Computed values

Crystal; Space group; Method; ΔH_f [eV/atom]
Na2Li2CaP2; #166; r²SCAN+D3(BJ)-ATM; -0.85